Calculated properties

Q: What does r2SCAN+SOC give for Ba on the Cs site in AgCsF₃ in I4/mcm (substituted fraction x = 1/6)?
A: The density of states within about 0.4 eV of the Fermi level is 0.291 states/eV per atom.

Task: estimate the PET-OMat-S (machine-learned potential) result for a Ti₂SiGe(010) slab in P-6m2 (3.5 Å thin film).
Answer: surface energy 1.4 J/m2

Task: estimate the r²SCAN result for a (100)-oriented film of ScLaTe (with a thickness of about 9 Å, orientation given in the ordered crystal's own axes).
Answer: work function 3.1 eV

Q: What does DFT-LDA give for Ge2BiSbTeSe4 in Cm (remark: doubtful: the cell and its end members may not have kept one structure)?
A: The energy of mixing from Ge2BiSbTe5 and Ge2BiSbSe5 in the Cm structure is 12.28 meV/atom.

Task: estimate the PET-OMat-S (machine-learned potential) result for a neutral vacancy on the Zr sublattice in TiZrS₄ in P2₁/m (relative to the pure elements, supercell of 24 atoms).
Answer: formation energy 6.1 eV

Q: What does GGA-PBE give for the (11-20) surface of MgCd2O3 in P3m1 (8.7 Å film)?
A: The surface energy is 0.7 J/m2.

Q: What does GGA-PBE give for a Ga₃CaSi(100) slab in I4mm (4.5 Å thin film)?
A: The mean distance to the nearest neighbour is 2.729 Å, the distance between the film's outermost nuclei is 2.663 Å and the shortest distance between two atoms is 2.563 Å.

Task: estimate the MACE-MPA-0+D3(BJ) (machine-learned potential) result for AlInO₃ in Cm.
Answer: shear modulus (Hill average) 46.32 GPa, Young's modulus (Hill average) 127.1 GPa and highest zone-centre vibration of the computed cell 767.7 cm⁻¹

Task: estimate the HSE result for a two-dimensional crystal of In₅AlTe₃Se₃ (remark: doubtful).
Answer: ionization potential 6.0 eV

Q: What does DFT-LDA give for Cr₃MoB₄ in Amm2?
A: The density of states within about 0.4 eV of the Fermi level is 0.632 states/eV per atom.

Task: estimate the PET-OMAD-S (machine-learned potential) result for LaRu3SiGe in P63/mmc.
Answer: bulk modulus 171 GPa

Task: estimate the PBEsol+D3(BJ) result for a two-dimensional crystal of Bi₂Te₃ in R-3m (3 layers thick).
Answer: cleavage energy 0.8 J/m2

Q: What does GGA-PBE give for hcp Rh in P63/mmc?
A: The lattice constant a is 2.726 Å, the lattice constant c is 4.387 Å, the density is 12.11 g/cm³, the mean distance to the nearest neighbour is 2.700 Å and the shortest distance between two atoms is 2.700 Å.
As measured, Rh (Fm-3m) has a density of 12.41 g/cm³ (wrought metal).

Q: What does LAK give for a (110)-oriented film of BN (~8 Å thick, outermost B replaced by Al)?
A: The electron affinity is 2.5 eV.

Q: What does GGA-PBE give for a neutral vacancy on the N sublattice (next to 1 Si) in ZnSiN₂ in R3m (cell size N_atoms = 28)?
A: The net spin moment of the cell is 1 μB and the largest spin moment on one atom is 0.214 μB.

Q: What does PET-OMat-S (machine-learned potential) give for the (010) surface of Pt2GeSi in Pmc21 (12.2 Å film)?
A: The surface energy is 1.5 J/m2.